Computed values

With r²SCANh, we obtain for the (010) surface of TaVO5 (P21/m) (9.3 Å film) an ionization potential of 7.2 eV. With GGA-PBE, we obtain for the (100) surface of YTaO4 (P21) (15.3 Å film) an ionization potential of 6.8 eV. With PBE0@PBE, we obtain for the ordered Ga0.5Al0.5N(010) surface (Pmc21) (d_slab = 16.3 Å) an ionization potential of 7.1 eV. With HSEsol, we obtain for the (110) surface of MgO (Fm-3m) (9.0 Å film) an ionization potential of 5.8 eV. Measurements on MgO (Fm-3m) find an ionisation energy of 6.7 eV (MIES). With GGA-PBEsol, we obtain for a thin (11-20)-oriented layer of ordered Sc0.5Al0.5N (film thickness ~9 Å, {110}-oriented with respect to the parent cubic axes, In in place of the outermost Al) an ionization potential of 3.8 eV. Calculations on the ordered Mg0.5Zn0.5O(110) surface (P4/mmm) (d_slab = 10.7 Å) with vdW-DF-C09 yield an ionization potential of 4.6 eV. Calculations on the tetragonal ZrOS(100) surface (P4/nmm) (d_slab = 14.4 Å) with r²SCAN+D3(BJ) yield an ionization potential of 6.1 eV. Calculations on the Ge3SSeTe(010) surface (Cm) (d_slab = 8.0 Å) with GGA-PBEsol yield an ionization potential of 5.0 eV. Calculations on a 2D slab of Zr2HfS6 with r²SCAN yield an ionization potential of 6.8 eV. With GGA-PBEsol, we obtain for the rhombohedral In2O3(0001) surface (d_slab = 7.3 Å) an ionization potential of 6.7 eV. Experiment gives In2O3 (Ia-3) an ionisation energy of 8.15 eV. With GGA-PBE, we obtain for the (100) surface of Li3PSe4 (I-42m) (6.0 Å film) an ionization potential of 5.2 eV. Calculations on the (11-20) surface of GeSi2C2Sn (P3m1) (3.5 Å film) with GGA-PBE yield an ionization potential of 4.9 eV. Calculations on a 2D slab of SnSb2Te4 (R-3m) (1 layer thick) with HSE yield an ionization potential of 5.0 eV. Calculations on the ordered LiTa0.5Nb0.5O3(11-20) surface (R-3) (d_slab = 5.2 Å) with AM05 yield an ionization potential of 6.8 eV. With PBE+D3, we obtain for the Na2KCl3(010) surface (Immm) (d_slab = 14.8 Å) an ionization potential of 6.4 eV. With r²SCAN, we obtain for the PtPdF6(11-20) surface (R-3) (d_slab = 7.9 Å) an ionization potential of 8.0 eV. With r²SCAN+D3(BJ), we obtain for a 2D slab of ordered W0.5Mo0.5S1.5Se0.5 (Cm) (2-layer) (remark: doubtful) an ionization potential of 5.8 eV. Calculations on the BiBe2I(11-20) surface (P3m1) (d_slab = 4.1 Å) with GGA-PBEsol (remark: doubtful: the cells may differ in a second way, such as a distortion that only some of them made, so their differences needn't come from the stated change) yield an ionization potential of 5.2 eV. With GGA-PBE, we obtain for the LiNbO3-type TaLiO3(11-20) surface (d_slab = 10.4 Å) an ionization potential of 6.6 eV. Calculations on the (110) surface of CdO (F-43m) (3.6 Å film) with HSE yield an ionization potential of 6.5 eV. With GGA-PBE, we obtain for the ordered Zr0.25Ti0.75O2(010) surface (Cmmm) (d_slab = 10.0 Å) an ionization potential of 7.1 eV. Calculations on the SnCdNa2Se4(010) surface (C2/m) (d_slab = 8.0 Å) with PBE0@PBE yield an ionization potential of 6.4 eV. Calculations on the neutral point defect S_Se in a sheet of Mo3Se2S4 (36 atoms per supercell) with HSE (remark: doubtful) yield an ionization potential of 6.1 eV. With HSEsol, we obtain for the LaNaO2(110) surface (I41/amd) (d_slab = 8.5 Å) an ionization potential of 4.3 eV.